- HfSn3Se3S5, freestanding sheet: CHGNet 0.3.0+D3(BJ) (machine-learned potential) (remark: doubtful: the cell and its end members may not have kept one structure) energy of mixing from HfSn3Se8 and HfSn3S8 as such sheets 2.270 meV/atom